Rh6Zn5Ga (Cmmm) by r2SCAN meta-GGA -> volume per atom 13.3 Å³/atom
Hg3BaSb (I4mm) by r2SCAN+rVV10 -> volume per atom 29.4 Å³/atom
Pu2PdKS4 (Cmcm) by r2SCAN meta-GGA -> volume per atom 24.0 Å³/atom
Mn3Ta2Zr (P4/mmm) by r2SCAN meta-GGA -> volume per atom 14.7 Å³/atom
HfCu2TeS2 (C2/m) by r2SCAN meta-GGA -> volume per atom 22.4 Å³/atom
AuHf4C2 (Cmcm) by r2SCAN meta-GGA -> volume per atom 16.1 Å³/atom
AlCo3Sc2 (R-3m) by r2SCAN meta-GGA -> volume per atom 14.7 Å³/atom
ScFr3O3 (C2/m) by r2SCAN+rVV10 -> volume per atom 25.9 Å³/atom
GaPdMg6 (I4/mmm) by r2SCAN meta-GGA -> volume per atom 19.6 Å³/atom
AmMnOTe2 (C2/m) by r2SCAN meta-GGA -> volume per atom 22.4 Å³/atom
BaNiSi (P4/nmm) by r2SCAN+rVV10 -> volume per atom 26.5 Å³/atom
Fe12Ge3As2 (R32) by r2SCAN meta-GGA -> volume per atom 13.0 Å³/atom